Computed values

When the reaction CO* → C* + O* on Mo(110) precovered with 6.2 I per nm² (1.12 nm² cell) is calculated with rev-vdW-DF2 (remark: this method missed its lab check on clean surfaces' barriers; the barrier may be too high, as the path starts above the reactants' lowest state; any barrier to entering the layer is left out), the energy of the transition state relative to the gas-phase reactant is -0.54 eV.